Calculated properties

zinc blende gallium(III) arsenide in F-43m, gallium antisite on the arsenic site adjacent to nitrogen replacing arsenic, charge 0, spin 1, about Cs symmetry, nucleus: As with 4 Ga at 2.45 to 2.47 Å, 4.02 Å from the atom with the most spin, mean of 2 alike, the higher in isotropic coupling's size of 2 such by hybrid DFT (HSE06) (remark: the ground state is unsure; the isotropic part lacks core polarization; in a test radical the isotropic part was over 25% off the all-electron value) => A_iso(⁷⁵As) 23.5 MHz, axial hyperfine interaction parameter b for ⁷⁵As (where A∥ = a + 2b) 9.08 MHz